According to vdW-DF, the (11-20) surface of Ba2MgSn6 (space group P-3m1) (6.9 Å film) (remark: doubtful: it includes the strain energy of another functional's geometry) has a surface energy of 0.53 J/m2. At the r²SCAN level, the (10-10) surface of SrPdGa2 (space group R-3m) (9.9 Å film) (remark: doubtful: it includes the strain energy of another functional's geometry) shows a surface energy of 1.03 J/m2. According to HSE, Zr2PdNi3Al2 (space group P3m1) has a density of states within about 0.4 eV of the Fermi level of 0.473 states/eV per atom. At the DFT-LDA level, NiSe2V2O10 (space group P-1) shows a largest spin moment on one atom of 1.420 μB. According to DFT-LDA, MgZr (space group P4/nmm) has a density of states within about 0.2 eV of the Fermi level of 0.725 states/eV per atom and a mean Fermi velocity of 3.599 10⁵ m/s. According to BEEF-vdW, a Si substitutional on Sb (Si_Sb) in Mn2Ni9Sb (space group P4/mmm) (1/4 substitution) has a density of states within about 0.4 eV of the Fermi level of 0.906 states/eV per atom, a spin polarisation near the Fermi level of 0.48 %, a net spin moment of the cell of 39.59 μB and a largest spin moment on one atom of 3.271 μB. According to WC, a neutral Br vacancy (V_Br) (site 3 of 3) in Li2TlMnBr6 (space group P-1) (30-atom supercell, referenced to the pure elements) (remark: doubtful: it includes the strain energy of another functional's geometry) has a formation energy of 1.20 eV. At the N12 level, Au substituting for Co in CsCl-type CoSi (space group Pm-3m) (1 in 16) shows a substitution energy of 3.04 eV. At the PET-OMAD-S (machine-learned potential) level, a neutral Al vacancy (V_Al) (site 4 of 5) in La2AgAl7 (space group P4mm) (40-atom supercell, referenced to the pure elements) shows a formation energy of 0.69 eV. According to GGA-PBEsol, SrPtO3 (space group Cmcm) (remark: doubtful) has a hole mass (harmonic mean over directions) of 1.746 m_e. According to DFT-LDA, a neutral U self-interstitial (U_i) in NaCl-type uranium monoarsenide (As-rich environment, 32 atoms per supercell) (remark: doubtful: it includes the strain energy of another functional's geometry) has a formation energy of 2.49 eV. According to DFT-LDA, a S substitutional on I (S_I) in LaFBrI (space group R3m) (1/7 substitution) (remark: doubtful: it includes the strain energy of another functional's geometry) has a substitution energy of 2.48 eV. Measurements on Al2O3 (phase not stated) find a mean surface energy of 0.905 J/m² (face). At the MACE-MPA-0 (machine-learned potential) level, a (001)-oriented surface of theta-aluminum(III) oxide (10.9 Å thick film) shows a surface energy of 1.35 J/m2. At the HSE06+D3(BJ) level, a neutral Se vacancy (V_Se) (site 3 of 4) in Ga3AlSe4 (space group P63mc) (48-atom supercell, referenced to the pure elements) (remark: doubtful: it includes the strain energy of another functional's geometry) shows a formation energy of 3.47 eV. At the r²SCAN level, Au4ZnHgGe2S8 (space group Pm) shows a density of 6.645 g/cm³, a mean distance to the nearest neighbour of 2.287 Å, a lattice constant a of 6.608 Å, a lattice constant b of 7.675 Å, a lattice constant c of 7.172 Å and a β of the conventional cell of 90.51 °. According to r²SCAN, a (010)-oriented surface of PbSn2Te3 (space group Immm) (12.7 Å thick film) has an electron affinity of 3.43 eV. At the HSE level, a Cr substitutional on Mn (Cr_Mn) in TaNbMoMn (space group P4mm) (1/8 substitution) shows a density of states within about 0.4 eV of the Fermi level of 0.573 states/eV per atom. According to GGA-PBEsol, a neutral W-on-Nb antisite (next to 8 Nb) in Nb5W (space group Cmmm) (24-atom cell, Nb-rich) has a formation energy of 0.04 eV. According to HSEsol, a (11-20)-oriented surface of SrCaSi4 (space group P-3m1) (5.9 Å thick film) (remark: doubtful: this k-mesh is coarse for a metal) has a work function of 3.87 eV. According to r²SCAN, In substituting for Al in B2 CoAl (space group Pm-3m) (1 in 16) has a density of states within about 0.4 eV of the Fermi level of 0.477 states/eV per atom. At the HSE06+D3(BJ) level, a two-dimensional structure of GeSbTe (space group Pnna) (1-layer slab) shows a computed band gap of 1.90 eV. According to r²SCAN, a (110)-oriented surface of Ti2WNi (space group P4/mmm) (4.4 Å thick film) has a work function of 4.33 eV. According to PBEsol+DMFT, Mg substituting for Cu in Ag2CuAlSe4 (space group I-4) (1 in 4) has a largest lasting moment of a d shell in the paramagnet of 0.024 μB and a largest instantaneous moment of a d shell of 0.407 μB. According to BEEF-vdW, NbWV2S8 (space group P3m1) has a density of states within about 0.4 eV of the Fermi level of 0.390 states/eV per atom, a spin polarisation near the Fermi level of -23.34 % and a largest spin moment on one atom of 0.889 μB. At the SevenNet-l3i5 (machine-learned potential) level, a (11-20)-oriented surface of calcium ruthenium trioxide (CaRuO3) (space group R-3c) (11.0 Å thick film) shows a surface energy of 0.97 J/m2. At the rSCAN level, a neutral Ir vacancy (V_Ir) in RuIrCu2Al8 (space group P422) (48-atom supercell, referenced to the pure elements) (remark: doubtful: it includes the strain energy of another functional's geometry) shows a formation energy of 2.64 eV. At the r²SCAN level, Cd2HgS3 (space group Cmc21) shows a formation energy of -0.63 eV/atom. According to GGA-PBEsol, a (11-20)-oriented surface of MgTi5 (space group P-6m2) (5.8 Å thick film) has a work function of 3.38 eV. According to HSE, a (010)-oriented surface of PdAu2Sn4 (space group C2/m) (10.4 Å thick film) has a density of states within about 0.2 eV of the Fermi level of 0.358 states/eV per atom. According to HISS, VCoSi (space group P-62m) has a density of states within about 0.4 eV of the Fermi level of 0.151 states/eV per atom, a spin polarisation near the Fermi level of 21.19 % and a largest spin moment on one atom of 1.564 μB. According to GGA-PBEsol, a neutral Zr-on-Zn antisite (Zr_Zn) (site 1 of 4) in HfZr3Zn8 (space group P3m1) (36-atom supercell, referenced to the pure elements) has a formation energy of 0.65 eV. According to HSE12s, a slab model of the (100) surface of CaRuCuSi2 (around 8 angstroms thick, outermost calcium swapped out for magnesium) has a density of states within about 0.2 eV of the Fermi level of 0.476 states/eV per atom.